formula  system  theory  remark  result
Hf2Si2O5N2 with an amorphous structure  reaction Si-N + HBr → Si-Br + H-N of one molecule with one Si-N bond, one site chosen for a low TS energy: bond length 1.78 Å, Si under attack bound to 2 O and 2 N, departing N bound to 1 Si and 3 Hf at 98°, 112° and 136° from the bond  transition-state theory on r2SCAN+rVV10  not checked against measurements; a learned potential made the glass; other bonds change too; may be several orders of magnitude too high; the search is unsure in glasses with a metal; the highest of 2 saddles; rough, as the saddle's unstable mode wasn't resolved; a higher saddle may lie on the way; no tunnelling or back reaction  reaction rate per bond at 25 °C in equilibrium with a gas reservoir at 1 bar (log10 of the value in s⁻¹) -30.5
amorphous Zr2Al2O7  reaction Al-O + H2 → Al-H + H-O of one molecule with one Al-O bond, at one 1.73 Å bond picked as typical, with the attacked Al bonded to 4 O, and the leaving O to 2 Al and 1 Zr at angles of 117° and 130° to the bond  transition-state theory on r2SCAN+rVV10  not checked against measurements; a learned potential made the glass; other bonds change too; may be several orders of magnitude too high; the search is unsure in glasses with a metal; rough, as the saddle's unstable mode wasn't resolved; the attacked bond doesn't fully break; no tunnelling or back reaction  reaction rate per bond at 25 °C in equilibrium with a gas reservoir at 1 bar (log10 of the value in s⁻¹) -33.7
a-Si:H supercell of composition H12Si108 (hydrogen atomic fraction 10%)  reaction Si-H + HCl → Si-Cl + H2 of one molecule with one Si-H bond, one typical site, bond length 1.5 Å, first shell of attacked Si: H 1.50 Å, Si 2.33 Å, Si 2.35 Å, Si 2.48 Å, first shell of leaving H: 1 Si  transition-state theory on r2SCAN+rVV10  not checked against measurements; a learned potential made the glass; some cells of the glass have a lower form; may be several orders of magnitude too high; no tunnelling or back reaction  reaction rate per bond at 25 °C in equilibrium with a gas reservoir at 1 bar (log10 of the value in s⁻¹) -12.7
Ta3N5 with an amorphous structure  reaction Ta-N + NH3 → Ta-NH2 + H-N of one molecule with one Ta-N bond, local geometry of one bond selected for a low transition state: length 1.97 Å, Ta–N–Ta angles involving it 100° and 135°, 5 N nearest neighbours at the attacked Ta, 3 Ta at the leaving N  transition-state theory on r2SCAN+rVV10  not checked against measurements; a learned potential made the glass; other bonds change too; the search is unsure in glasses with a metal; the attacked bond doesn't fully break; no tunnelling or back reaction  reaction rate per bond at 400 °C in equilibrium with a gas reservoir at 1 bar (log10 of the value in s⁻¹) 1.9; reaction rate per bond at 900 °C in equilibrium with a gas reservoir at 1 bar (log10 of the value in s⁻¹) 3.2